We ran hybrid DFT (HSE06) on KAgHgS2 in C2/m and found that its calculated energy band gap is 1.21 eV. We ran hybrid DFT (HSE06) on Cd2CoMn in P4/mmm (remark: doubtful) and found that its heat of formation is 0.04 eV per atom. We ran hybrid DFT (HSE06) on InGa4AlP6 in Pmm2 (+2% uniaxial strain along [001]) and found that its atomic volume is 21.4 Å^3/atom. We ran SevenNet-0 (machine-learned potential) on Hf2La2O5Se2 in I4/mmm ((001) biaxial strain, ε = -0.75%) and found that its atomic volume is 18.5 Å^3/atom. We ran DFT (r2SCAN) on LiMgNaSe4Zr in P2/m and found that its effective mass of electrons is 0.49 m0. We ran DFT (r2SCAN) on Al3Ga3N5P in Pmm2 ([010] axis strained uniaxially by -1.5%) and found that its maximum first-shell Ga–neighbour separation r_max is 1.980 Å and its average lateral strain is 0.428 %. When a sheet of GaB3N2P2 is calculated with N12-SX, the calculated minimum vertical band gap is 3.195 eV. We ran DFT (r2SCAN) on Sc5Co4In in P4/mmm and found that its polycrystalline longitudinal sound velocity is 5.519 km/s, its transverse elastic wave velocity in the polycrystal is 3.256 km/s and its θD from the mean sound velocity is 418.1 K. We ran r2SCAN+D4 on ClGaS in Amm2 ((001) biaxial strain, ε = +1.5%) and found that its atomic volume is 26.6 Å^3/atom. We ran TPSS on CSi in P3m1 and found that its near-Fermi-level density of states (DOS, window half-width ≈ 0.2 eV) is 0.185 states/eV per atom. When NpAu2Ge2 in I4/mmm is calculated with DFT (PBEsol) (remark: not the ground state), the near-EF spin polarization is 85.52 % and the largest local magnetic moment (spin contribution) is 3.812 μB. When N4ScTi3 in P63/mmc is calculated with DFT (PBEsol), the elastic constant C33 is 524.2 GPa, the elastic constant C44 is 186.4 GPa, the Poisson's ratio (Voigt–Reuss–Hill average) is 0.224, the polycrystalline longitudinal sound velocity is 9.981 km/s, the transverse elastic wave velocity in the polycrystal is 5.953 km/s and the θD from the mean sound velocity is 920.5 K. When Fe3In4Mn in P4/mmm is calculated with MACE-MPA-0 (machine-learned potential) (remark: without LO-TO splitting), the highest-frequency Γ mode without LO–TO splitting is 195 cm-1. We ran DFT (PBEsol) on CdHg3S2Te2 in R3m ([1-100] axis strained uniaxially by +1%) and found that its calculated energy band gap is 0.00 eV. We ran SevenNet-0+D3(BJ) (machine-learned potential) on Cl4HLi5 in I4/mmm ([110] axis strained uniaxially by -1%) and found that its atomic volume is 14.8 Å^3/atom. When NiSr3 in P6322 (using the Sr3Pt cell parameters) is calculated with DFT (PBEsol), the calculated energy band gap is 0.00 eV. When Bi4Cd3Hf4Mg in Amm2 is calculated with r2SCAN-L, the near-Fermi-level density of states (DOS, window half-width ≈ 0.4 eV) is 0.448 states/eV per atom. We ran MS-B86bl on S4TiV in P-3m1 and found that its net spin moment is 0.17 Bohr magnetons per atom. When CoPdRhY4 in P2/m is calculated with SevenNet-l3i5 (machine-learned potential), the atomic volume is 23.3 Å^3/atom. We ran hybrid DFT (HSE06) on F6MoNa2 in P-31m ((10-10) biaxial strain, ε = +0.75%) and found that its largest local magnetic moment (spin contribution) is 1.737 μB. We ran DFT (PBEsol) on Hf5SnN8 in F-43m (remark: doubtful) and found that its orientationally averaged electronic relative permittivity εr,∞ is 9.114 and its isotropically averaged refractive index n(λ → ∞) is 3.019. We ran DFT (r2SCAN) on AgAuBr2CuI2 in Aem2 and found that its near-Fermi-level density of states (DOS, window half-width ≈ 0.4 eV) is 0.800 states/eV per atom and its energy relative to the C2 ordering is 0.736 meV atom⁻¹. We ran LAK on AlFePt in P63/mmc and found that its heat of formation is -0.61 eV per atom. When CoPt6Fe5 in Cmmm is calculated with PET-OMat-S (machine-learned potential), the atomic volume is 13.9 Å^3/atom. When In5Sc3 in Cmmm is calculated with DFT (r2SCAN), the near-Fermi-level density of states (DOS, window half-width ≈ 0.2 eV) is 0.512 states/eV per atom, the polycrystalline shear modulus in the Voigt-Reuss-Hill approximation is 38.87 GPa, the Young's modulus (Voigt–Reuss–Hill average) is 98.26 GPa, the Poisson's ratio (Voigt–Reuss–Hill average) is 0.264, the polycrystalline longitudinal sound velocity is 4.306 km/s and the transverse elastic wave velocity in the polycrystal is 2.439 km/s. When Sn3Te4 in R-3m is calculated with TM, the calculated energy band gap is 0.00 eV. We ran PET-MAD-S 1.6 (machine-learned potential) on BiTiZr2 in Cmcm (remark: doubtful: it relaxed to a cell whose proportions differ from the given one's by over 8%) and found that its heat of formation is -0.16 eV per atom. When Ir2SSeSn2 in Pc is calculated with DFT (r2SCAN), the calculated energy band gap is 0.62 eV. We ran MACE-MPA-0 (machine-learned potential) on CdPtAu6 in I4/mmm and found that its polycrystalline shear modulus in the Voigt-Reuss-Hill approximation is 24.54 GPa, its Young's modulus (Voigt–Reuss–Hill average) is 69.36 GPa, its elastic constant C11 is 155.5 GPa, its elastic constant C12 is 124.7 GPa, its elastic constant C13 is 121.9 GPa and its elastic constant C33 is 151.7 GPa. When AuInPdZr in F-43m ((111) biaxial strain, ε = +2%) is calculated with DFT (r2SCAN), the near-Fermi-level density of states (DOS, window half-width ≈ 0.2 eV) is 0.435 states/eV per atom, the average electron speed at the Fermi level is 6.004 10⁵ m/s, the energy relative to the unstrained structure is 11.08 meV atom⁻¹ and the average in-plane stress (tensile positive) is 4.585 GPa. We ran PET-OMAD-S (machine-learned potential) on AlNi4Ru3 in Pmmm ((001) biaxial strain, ε = -0.75%) and found that its energy relative to the unstrained structure is 1.448 meV atom⁻¹ and its average in-plane stress (tensile positive) is -2.644 GPa. We ran optPBE-vdW on Ga2Se2Te in R3m (using the Sb2Se2Te cell parameters) and found that its near-Fermi-level density of states (DOS, window half-width ≈ 0.2 eV) is 0.540 states/eV per atom.